Simulation summary

•N≡Si2Ga dangling bond with an added H, near the interface of Si3N4 on polar-face GaN, 1.4 Å into the amorphous Si3N4 from interface 1, the Ga face, (0001), of GaN against Si3N4 by hybrid DFT (HSE06) (remark: one site in one model; a lower structure may be missing; not checked against measurements) → E_bind(H) referenced to H interstitial 1.8 Å deep in a-Si3N4, EF = (EV + EC)/2 of GaN, positive for binding -0.32 eV, binding energy of H relative to an interstitial H 1.8 Å into the amorphous Si3N4, EF at the conduction-band minimum of GaN (positive = bound) -0.32 eV